## amorphous oxide of In and Zn in the atomic ratio 1:2, O atom (bonded to 1 In and 3 Zn; 3.23 Å from the defect) at an O vacancy holding one H (charge -1; as H on metal; the missing O was bonded to 1 In and 3 Zn; nearest metals Zn at 1.9 Å, Zn at 2.1 Å, In at 2.3 Å, Zn at 2.4 Å and Zn at 2.8 Å)
LAK on r2SCAN geometries results
remark: such values missed their lab check; a learned potential made the glass; it may ionize in a larger cell; metals trap two of the electrons, and in HSE06 such forms are almost never as stable as charge +1
quadrupole coupling C_Q of ¹⁷O: -2.31 MHz

## amorphous In-Ga-Zn oxide (In:Ga:Zn = 4:2:3), O atom (bonded to 1 In, 1 Ga and 2 Zn; 3.27 Å from the defect) at an O vacancy (charge +2; the missing O was bonded to 1 In, 1 Ga and 1 Zn; nearest metals In at 2.3 Å, Zn at 2.7 Å, Zn at 2.7 Å, Ga at 3.2 Å and Ga at 3.4 Å)
HSE06 on r2SCAN geometries results
remark: such values missed their lab check; a learned potential made the glass; includes a lasting rearrangement of the glass
quadrupole coupling C_Q of ¹⁷O: 1.41 MHz

## amorphous In-Ga-Zn-O (In:Ga:Zn = 2:1:1), O atom (bonded to 1 In, 2 Ga and 1 Zn; 3.13 Å from the defect) at interstitial H (charge -1; as H on metal; nearest metals In at 1.8 Å, Ga at 1.9 Å, Ga at 2.7 Å, Ga at 3.2 Å and In at 3.2 Å)
HSE06 on r2SCAN geometries results
remark: such values missed their lab check; a learned potential made the glass; the structure isn't a minimum in HSE06; usually not the lowest form at this charge; includes a lasting rearrangement of the glass
quadrupole coupling C_Q of ¹⁷O: -2.35 MHz

## amorphous oxide of Ga and Zn in the atomic ratio 2:1, O atom (bonded to 2 Ga and 1 Zn; 2.98 Å from the defect) at an O vacancy holding one H (charge +1; as H on metal; the missing O was bonded to 3 Ga; nearest metals Ga at 1.6 Å, Ga at 2.7 Å, Ga at 3.2 Å, Ga at 3.4 Å and Zn at 3.4 Å)
HSE06 on r2SCAN geometries results
remark: such values missed their lab check; a learned potential made the glass
quadrupole coupling C_Q of ¹⁷O: 5.57 MHz

## amorphous In-Ga-Zn oxide (In:Ga:Zn = 4:1:1), O atom (bonded to 2 In and 1 Ga; 3.02 Å from the defect) at interstitial H (charge -1; as H on metal; nearest metals Zn at 1.7 Å, In at 1.9 Å, In at 3.1 Å, Zn at 3.2 Å and In at 3.2 Å)
HSE06 on r2SCAN geometries results
remark: such values missed their lab check; a learned potential made the glass; usually not the lowest form at this charge
quadrupole coupling C_Q of ¹⁷O: 5.76 MHz

## amorphous oxide of Ga and Zn in the atomic ratio 1:2, O atom (bonded to 3 Zn at 1.86 to 1.87 Å), defect-free, quenched sample 3
r2SCAN with semicore states results
remark: such values missed their lab check; a learned potential made the glass
quadrupole coupling C_Q of ¹⁷O: 3.95 MHz

## amorphous In-Ga oxide (In:Ga = 3:1), O atom (bonded to 2 In and 1 Ga; 3.63 Å from the defect) at an O vacancy holding two H (charge +2; as one H on metal and a hydroxyl; the missing O was bonded to 3 In and 1 Ga; nearest metals Ga at 2.0 Å, In at 2.1 Å, In at 2.2 Å, In at 2.4 Å and In at 3.6 Å)
HSE06 on r2SCAN geometries results
remark: such values missed their lab check; a learned potential made the glass
quadrupole coupling C_Q of ¹⁷O: 6.15 MHz

## amorphous In-Ga-Zn-O (In:Ga:Zn = 2:1:2), O atom (bonded to 1 In, 1 Ga and 1 Zn; 3.67 Å from the defect) at interstitial H (charge +1; as a hydroxyl; nearest metals In at 2.6 Å, Zn at 2.7 Å, In at 2.7 Å, Ga at 2.7 Å and In at 3.0 Å)
HSE06 on r2SCAN geometries results
remark: such values missed their lab check; a learned potential made the glass
quadrupole coupling C_Q of ¹⁷O: 5.76 MHz

## amorphous In-Zn oxide (In:Zn = 1:3), O atom (bonded to 1 In and 3 Zn at 1.91 to 2.13 Å), defect-free, quenched sample 6
r2SCAN with semicore states results
remark: such values missed their lab check; a learned potential made the glass
quadrupole coupling C_Q of ¹⁷O: 1.73 MHz

## amorphous InGaZnO4 cooled from the melt at 3 K/ps, O atom (bonded to 3 In; 2.83 Å from the defect) at interstitial H (charge +1; as a hydroxyl; nearest metals Ga at 2.5 Å, In at 2.7 Å, Ga at 2.9 Å, In at 3.1 Å and Zn at 3.1 Å)
LAK on r2SCAN geometries results
remark: such values missed their lab check; a learned potential made the glass
quadrupole coupling C_Q of ¹⁷O: 4.28 MHz

## amorphous In-Ga-Zn-O (In:Ga:Zn = 2:1:3), O atom (bonded to 1 In and 3 Zn; to 4 Zn without the defect; 2.79 Å from the defect) at interstitial H (charge -1; as H on metal; nearest metals Zn at 1.7 Å, Zn at 1.7 Å, Zn at 2.5 Å, Zn at 2.7 Å and In at 3.0 Å)
r2SCAN results
remark: such values missed their lab check; a learned potential made the glass; usually not the lowest form at this charge; includes a lasting rearrangement of the glass
quadrupole coupling C_Q of ¹⁷O: 2.64 MHz
field-gradient asymmetry η: 0.76

## amorphous oxide of In and Ga in the atomic ratio 2:1, O atom (bonded to 4 In at 2.12 to 2.23 Å), defect-free, quenched sample 5
r2SCAN with semicore states results
remark: such values missed their lab check; a learned potential made the glass; the sign means little, as η is near 1
quadrupole coupling C_Q of ¹⁷O: 1.55 MHz

## amorphous Ga-Zn oxide (Ga:Zn = 1:1), O atom (bonded to 2 Ga and 1 Zn; 3.60 Å from the defect) at interstitial H (charge -1; as a hydroxyl; nearest metals Zn at 2.4 Å, Zn at 2.5 Å, Ga at 2.6 Å, Ga at 2.8 Å and Zn at 3.0 Å)
HSE06 on r2SCAN geometries results
remark: such values missed their lab check; a learned potential made the glass; metals trap two of the electrons; includes a lasting rearrangement of the glass
quadrupole coupling C_Q of ¹⁷O: -4.42 MHz

## amorphous In-Ga-Zn-O (In:Ga:Zn = 10:1:1), O atom (bonded to 2 In and 1 Ga; 2.68 Å from the defect) at interstitial H (charge -1; as H on metal; nearest metals In at 1.8 Å, Zn at 2.7 Å, In at 2.9 Å, In at 3.3 Å and Ga at 3.3 Å)
HSE06 on r2SCAN geometries results
remark: such values missed their lab check; a learned potential made the glass; the structure isn't a minimum in HSE06; usually not the lowest form at this charge
quadrupole coupling C_Q of ¹⁷O: 3.77 MHz

## amorphous In-Ga oxide (In:Ga = 1:2), O atom (bonded to 3 In and 1 Ga at 2.00 to 2.32 Å), defect-free, quenched sample 7
LAK on r2SCAN geometries results
remark: such values missed their lab check; a learned potential made the glass; the sign means little, as η is near 1
quadrupole coupling C_Q of ¹⁷O: -1.75 MHz

## amorphous oxide of Ga and Zn in the atomic ratio 1:5, O atom (bonded to 2 Ga and 1 Zn; 3.69 Å from the defect) at interstitial H (charge -1; as H on metal; nearest metals Zn at 1.8 Å, Zn at 1.8 Å, Zn at 2.6 Å, Zn at 2.8 Å and Zn at 2.8 Å)
HSE06 on r2SCAN geometries results
remark: such values missed their lab check; a learned potential made the glass; usually not the lowest form at this charge; the sign means little, as η is near 1
quadrupole coupling C_Q of ¹⁷O: 5.41 MHz

## amorphous In-Ga-Zn-O (In:Ga:Zn = 3:2:1), O atom (bonded to 2 In and 1 Zn at 1.88 to 2.07 Å), defect-free, quenched sample 4
LAK on r2SCAN geometries results
remark: such values missed their lab check; a learned potential made the glass
quadrupole coupling C_Q of ¹⁷O: 5.58 MHz

## amorphous oxide of In and Ga in the atomic ratio 1:5, O atom (bonded to 4 Ga; to 3 Ga without the defect; 3.79 Å from the defect) at interstitial H (charge -1; as a hydroxyl; nearest metals Ga at 2.5 Å, In at 2.7 Å, Ga at 2.7 Å, Ga at 2.9 Å and Ga at 2.9 Å)
HSE06 on r2SCAN geometries results
remark: such values missed their lab check; a learned potential made the glass; metals trap two of the electrons, and in HSE06 such forms are almost never as stable as charge +1
quadrupole coupling C_Q of ¹⁷O: 3.96 MHz

## amorphous In-Zn oxide (In:Zn = 1:1), O atom (bonded to 4 In at 2.05 to 2.35 Å), defect-free, quenched sample 6
LAK on r2SCAN geometries results
remark: such values missed their lab check; a learned potential made the glass
quadrupole coupling C_Q of ¹⁷O: 1.79 MHz

## amorphous In-Ga-Zn-O (In:Ga:Zn = 3:1:1), O atom (bonded to 3 In; 3.05 Å from the defect) at an O vacancy holding one H (charge +1; as H on metal; the missing O was bonded to 4 In; nearest metals In at 2.1 Å, In at 2.3 Å, In at 2.3 Å, In at 2.5 Å and In at 3.1 Å)
LAK on r2SCAN geometries results
remark: such values missed their lab check; a learned potential made the glass
quadrupole coupling C_Q of ¹⁷O: 3.83 MHz

## amorphous In-Ga-Zn-O (In:Ga:Zn = 2:3:1), O atom (bonded to 2 In, 1 Ga and 1 Zn; 3.34 Å from the defect) at an O vacancy (charge +2; the missing O was bonded to 1 In, 2 Ga and 1 Zn; nearest metals In at 2.0 Å, Ga at 2.0 Å, Zn at 2.2 Å, Ga at 2.4 Å and Ga at 3.4 Å)
LAK on r2SCAN geometries results
remark: such values missed their lab check; a learned potential made the glass; includes a lasting rearrangement of the glass
quadrupole coupling C_Q of ¹⁷O: 4.47 MHz

## amorphous In-Ga-Zn-O (In:Ga:Zn = 1:3:2), O atom (bonded to 2 In and 2 Ga; 3.91 Å from the defect) at an O vacancy with one H 2.1 Å away (charge -1; as H on metal; the missing O was bonded to 1 In, 1 Ga and 1 Zn; the metals nearest to the vacant site are Zn at 1.5 Å, Ga at 1.6 Å, In at 2.4 Å, Ga at 3.1 Å and Zn at 3.3 Å)
LAK on r2SCAN geometries results
remark: such values missed their lab check; a learned potential made the glass; the structure isn't a minimum in HSE06; metals trap two of the electrons, and in HSE06 such forms are almost never as stable as charge +1
quadrupole coupling C_Q of ¹⁷O: 3.50 MHz

## amorphous form of Ga2O3, O atom (bonded to 3 Ga; 2.90 Å from the defect) at an O vacancy (charge +2; the missing O was bonded to 3 Ga; nearest metals Ga at 1.7 Å, Ga at 2.1 Å, Ga at 2.8 Å, Ga at 3.1 Å and Ga at 3.6 Å)
LAK on r2SCAN geometries results
remark: such values missed their lab check; a learned potential made the glass; includes a lasting rearrangement of the glass
quadrupole coupling C_Q of ¹⁷O: 4.09 MHz

## amorphous In-Ga-Zn-O (In:Ga:Zn = 1:2:1), O atom (bonded to 1 In, 1 Ga and 1 Zn; to 2 In, 1 Ga and 1 Zn without the defect; 3.02 Å from the defect) at interstitial H (charge -1; as a hydroxyl; nearest metals Zn at 2.3 Å, Zn at 2.4 Å, Zn at 2.6 Å, Ga at 2.8 Å and Ga at 3.5 Å)
HSE06 on r2SCAN geometries results
remark: such values missed their lab check; a learned potential made the glass; metals trap two of the electrons, and in HSE06 such forms are almost never as stable as charge +1; includes a lasting rearrangement of the glass
quadrupole coupling C_Q of ¹⁷O: 4.81 MHz

## amorphous oxide of In and Zn in the atomic ratio 2:1, O atom (bonded to 2 In and 2 Zn; 3.41 Å from the defect) at interstitial H (charge -1; as a hydroxyl; nearest metals Zn at 2.2 Å, In at 2.3 Å, In at 2.4 Å, In at 2.6 Å and Zn at 2.7 Å)
HSE06 on r2SCAN geometries results
remark: such values missed their lab check; a learned potential made the glass; it may ionize in a larger cell; metals trap two of the electrons, and in HSE06 such forms are almost never as stable as charge +1; includes a lasting rearrangement of the glass
quadrupole coupling C_Q of ¹⁷O: -1.96 MHz

## amorphous In-Ga-Zn oxide (In:Ga:Zn = 1:3:6), O atom (bonded to 2 Ga and 1 Zn; 3.70 Å from the defect) at interstitial H (charge +1; as a hydroxyl; nearest metals Ga at 2.4 Å, Ga at 2.5 Å, Zn at 2.6 Å, Zn at 2.7 Å and Ga at 2.9 Å)
r2SCAN results
remark: such values missed their lab check; a learned potential made the glass
quadrupole coupling C_Q of ¹⁷O: 5.21 MHz
field-gradient asymmetry η: 0.65

## amorphous oxide of In and Zn in the atomic ratio 5:1, O atom (bonded to 4 In; 3.58 Å from the defect) at interstitial H (charge -1; as a hydroxyl; nearest metals In at 2.6 Å, In at 3.0 Å, In at 3.0 Å, In at 3.3 Å and In at 3.3 Å)
r2SCAN results
remark: such values missed their lab check; a learned potential made the glass; the structure isn't a minimum in HSE06; it may ionize in a larger cell; metals trap two of the electrons, and in HSE06 such forms are almost never as stable as charge +1; includes a lasting rearrangement of the glass
quadrupole coupling C_Q of ¹⁷O: 2.01 MHz
field-gradient asymmetry η: 0.61

## amorphous oxide of In and Zn in the atomic ratio 1:5, O atom (bonded to 2 In and 2 Zn; 3.66 Å from the defect) at interstitial H (charge +1; as a hydroxyl; nearest metals Zn at 2.3 Å, Zn at 2.4 Å, Zn at 2.8 Å, Zn at 2.8 Å and Zn at 2.8 Å)
LAK on r2SCAN geometries results
remark: such values missed their lab check; a learned potential made the glass
quadrupole coupling C_Q of ¹⁷O: -1.78 MHz

## amorphous In-Ga-Zn-O (In:Ga:Zn = 1:4:1), O atom (bonded to 1 In and 2 Ga at 1.85 to 2.11 Å) (the higher in coupling of 2 such), defect-free, quenched sample 7
r2SCAN with semicore states results
remark: such values missed their lab check; a learned potential made the glass
quadrupole coupling C_Q of ¹⁷O: 5.60 MHz

## amorphous In-Ga-Zn oxide (In:Ga:Zn = 1:1:2), O atom (of a hydroxyl; neighbours Zn at 1.98 Å (which has 4 O), In at 2.24 Å (6 O), In at 2.39 Å (6 O); H at 0.968 Å; 0.97 Å from the defect) at interstitial H (charge -1; as a hydroxyl; nearest metals Zn at 2.4 Å, In at 2.6 Å, In at 2.7 Å, Ga at 2.9 Å and Zn at 2.9 Å)
r2SCAN results
remark: such values missed their lab check; a learned potential made the glass; it may ionize in a larger cell; metals trap two of the electrons, and in HSE06 such forms are almost never as stable as charge +1; includes a lasting rearrangement of the glass
quadrupole coupling C_Q of ¹⁷O: -6.60 MHz
field-gradient asymmetry η: 0.04

## amorphous In-Ga-Zn-O (In:Ga:Zn = 5:1:6), O atom (bonded to 1 In and 3 Zn; 2.97 Å from the defect) at an O vacancy with one H 2.6 Å away (charge -1; as H on metal; the missing O was bonded to 2 In and 2 Zn; the metals nearest to the vacant site are In at 1.6 Å, In at 1.9 Å, Zn at 2.6 Å, Zn at 2.7 Å and Zn at 2.9 Å)
r2SCAN results
remark: such values missed their lab check; a learned potential made the glass; it may ionize in a larger cell; metals trap two of the electrons, and in HSE06 such forms are almost never as stable as charge +1
quadrupole coupling C_Q of ¹⁷O: -1.59 MHz
field-gradient asymmetry η: 0.71

## amorphous Ga-Zn oxide (Ga:Zn = 5:1), O atom (neighbours Ga at 1.85 Å (which has 4 O), Ga at 1.90 Å (4 O), Ga at 1.91 Å (5 O); 2.31 Å from the defect) at an O vacancy with one H 2.1 Å away (charge -1; as H on metal; the missing O was bonded to 3 Ga; the metals nearest to the vacant site are Ga at 1.5 Å, Ga at 1.7 Å, Ga at 2.5 Å, Ga at 3.5 Å and Zn at 3.5 Å)
r2SCAN results
remark: such values missed their lab check; a learned potential made the glass; metals trap two of the electrons
quadrupole coupling C_Q of ¹⁷O: 4.87 MHz
field-gradient asymmetry η: 0.08